Calculated properties

Task: estimate the PBEsol ΔSCF on r2SCAN+rVV10 geometries result for an F atom (in a molecule with no bond to the surface; bonded to Cl; F-Cl 1.66 Å) of intact adsorbed ClF3 on O-covered Ir(111) (0.25 ML, fcc sites, 2×2) (θ = 0.98 nm⁻²) (remark: its lab check passed, but had no case like this; partly dissociated, with a bond stretched by over 18%; at best metastable, as a reacted form is lower; a charge-transfer final state, so the main line may lie higher).
Answer: binding energy of the F 1s photoemission line (zero at the Fermi level, calibrated using one measured line) 683.91 eV

Task: estimate the r2SCAN ΔSCF on r2SCAN+rVV10 geometries result for a surface F atom (bonded to Al; level with the adsorbate-free surface's top heavy atom; one of 3 alike) beside intact adsorbed HfCl4 on AlN(0001), with three F for every four top Al atoms (coverage 1.00 per nm²) (remark: its lab check passed, but had no case like this; the slab has an unscreened polarization field; the slab's own field lowers the top's lines by roughly 0.55 eV against the substrate's; a bond of the surface opens).
Answer: F 1s XPS binding energy referred to the vacuum level of the surface before adsorption and calibrated to a single measured peak 690.16 eV

Q: What does r2SCAN ΔSCF on r2SCAN+rVV10 geometries give for a surface F atom (bonded to 3 Mg; level with the surface's top heavy atom; one of 12 alike) of fluorinated MgO(111), with 13.1 bridging F per nm² (remark: its lab check passed, but had no case like this)?
A: The F 1s XPS binding energy on the vacuum scale with single-line experimental calibration is 692.20 eV.

Task: estimate the RPBE ΔSCF on r2SCAN+rVV10 geometries result for an F atom (bonded to P; one of 12 alike) of gaseous tetrakis(trifluorophosphine)nickel (Ni(PF3)4) (isolated, in vacuum) (remark: its lab check passed, but lacked some of these elements).
Answer: F 1s XPS binding energy on the vacuum scale with single-line experimental calibration 693.64 eV and F 1s core-electron binding energy shift (ΔCEBE) relative to F bound to H in an isolated HF molecule -0.67 eV

Task: estimate the r2SCAN ΔSCF on r2SCAN+rVV10 geometries result for an F atom (bonded to C; one of 3 alike) of intact adsorbed CF3COOH on clean Rh(111) (θ = 1.01 nm⁻²) (remark: its lab check passed, but had no case like this).
Answer: binding energy of the F 1s photoemission line (zero at the Fermi level, calibrated using one measured line) 687.03 eV

Q: What does PBEsol ΔSCF on r2SCAN+rVV10 geometries give for an F atom (bonded to Sn; accepting 2 H bonds from O; one of 2 alike) of intact adsorbed SnF4 on hydroxylated α-Al2O3(0001), with 15.3 bridging OH per nm² (coverage 0.73 per nm²) (remark: its lab check passed, but had no case like this; at best metastable, as a reacted form is lower; a bond of the surface opens)?
A: The F 1s XPS binding energy referred to the vacuum level of the surface before adsorption and calibrated to a single measured peak is 688.42 eV.

Task: estimate the PBEsol ΔSCF on r2SCAN+rVV10 geometries result for an F atom (bonded to Si of the surface; one of 3 alike) of reacted ClF3 (split into Cl (on Si) and 3 × F (on Si)) on bare Si(100) slab with p(2×2) dimer buckling (θ = 0.85 nm⁻²) (remark: other products may be lower).
Answer: F 1s XPS binding energy referred to the vacuum level of the surface before adsorption and calibrated to a single measured peak 690.43 eV

Q: What does PBEsol ΔSCF on r2SCAN+rVV10 geometries give for an F atom (in C5HF6O2; bonded to C; one of 6 alike) of reacted hexafluoroacetylacetone (enol) (split into C5HF6O2 (on Zr) and H (on O)) on hydroxylated monoclinic ZrO2(-111), with 4.5 bridging OH per nm² (coverage 0.75 per nm²) (remark: its lab check passed, but had no case like this; other products may be lower)?
A: The F 1s XPS binding energy referred to the vacuum level of the surface before adsorption and calibrated to a single measured peak is 693.19 eV.

Task: estimate the PBEsol ΔSCF on r2SCAN+rVV10 geometries result for an F atom (bonded to Zn and In of the surface) of reacted NF3 (split into NO (with O from the slab, on O), F (on In and Zn) and 2 × F (on Ga)) on clean amorphous InGaZnO4 surface (θ = 0.86 nm⁻²) (remark: its lab check passed, but had no case like this; one small patch, and a learned potential made the glass; other products may be lower).
Answer: F 1s XPS binding energy referred to the vacuum level of the surface before adsorption and calibrated to a single measured peak 690.76 eV

Task: estimate the r2SCAN ΔSCF on r2SCAN+rVV10 geometries result for a surface F atom (bonded to Si; level with the surface's top heavy atom; one of 4 alike) of F-terminated α-cristobalite SiO2(101) (4.9 F/nm²) (remark: its lab check passed, but had no case like this).
Answer: F 1s XPS binding energy on the vacuum scale with single-line experimental calibration 693.33 eV

Q: What does HSE06 ΔSCF on r2SCAN+rVV10 geometries give for a surface F atom (bonded to Hf, and to Al of the adsorbate; 0.4 Å below the adsorbate-free surface's top heavy atom) beside reacted AlMe3 (split into CH3Al (on F) and C2H6 (with no bond to the surface)) on fluorinated monoclinic HfO2(-111), with 18.3 F per nm² (coverage 0.76 per nm²) (remark: its lab check passed, but had no case like this; the surface is metastable, as it has a lower form; other products may be lower; less sure, as electrons probably drifted into a level that the hole pulls down)?
A: The F 1s XPS binding energy referred to the vacuum level of the surface before adsorption and calibrated to a single measured peak is 693.28 eV.

Q: What does RPBE ΔSCF on r2SCAN+rVV10 geometries give for an F atom (bonded to Cl; F-Cl 1.71 Å; one of 2 alike) of gaseous chlorine trifluoride (ClF3) (isolated, in vacuum)?
A: The F 1s XPS binding energy on the vacuum scale with single-line experimental calibration is 692.25 eV and the F 1s core-electron binding energy shift (ΔCEBE) relative to F bound to H in an isolated HF molecule is -2.06 eV.

Q: What does HSE06 ΔSCF give for an added F atom (bonded to 2 In at 2.10 to 2.38 Å with an angle of 100°; 0.3 Å into the bixbyite In2O3 from the interface) at an O vacancy with added 2 F (charge 0; 0.8 Å into the amorphous Al2O3 from the interface) in a stack of In2O3(001) (bixbyite, Ia-3) with an amorphous Al2O3 overlayer (remark: atoms' shifts narrowly missed their lab check; one small model of the interface; includes a wider rearrangement of the stack)?
A: The core-level F 1s binding energy (from the valence band maximum of bixbyite In2O3, calibrated to one measured line) is 681.32 eV.

Task: estimate the RPBE ΔSCF on r2SCAN+rVV10 geometries result for an F atom (bonded to Al) of gaseous fluorodimethylaluminium (AlMe2F) (isolated molecule) (remark: its lab check passed, but lacked some of these elements).
Answer: F 1s XPS binding energy on the vacuum scale with single-line experimental calibration 691.22 eV and F 1s core-electron binding energy shift (ΔCEBE) relative to F bound to H in an isolated HF molecule -3.09 eV

Q: What does PBEsol ΔSCF on r2SCAN+rVV10 geometries give for an F atom (in C4F5; bonded to C; one of 4 alike) of reacted hexafluorobutadiene (split into C4F5 (on Ti) and F (on Ti)) on bare TiN(100) (coverage 0.86 per nm²) (remark: its lab check passed, but had no case like this; other products may be lower; the hole is probably overscreened in this small cell; a charge-transfer final state, so the main line may lie higher)?
A: The binding energy of the F 1s photoemission line (zero at the Fermi level, calibrated using one measured line) is 688.52 eV.

Q: What does r2SCAN ΔSCF on r2SCAN+rVV10 geometries give for an F atom (in C5HF6O2, which has no bond to the surface; bonded to C; one of 6 alike) of reacted hexafluoroacetylacetone (enol) (split into C5HF6O2 (with no bond to the surface) and H (on N)) on Si3N4(0001) (β phase, NH2: 6.0 nm⁻², NH: 6.0 nm⁻²) (θ = 0.67 nm⁻²) (remark: its lab check passed, but had no case like this; other products may be lower)?
A: The F 1s XPS binding energy referred to the vacuum level of the surface before adsorption and calibrated to a single measured peak is 692.02 eV.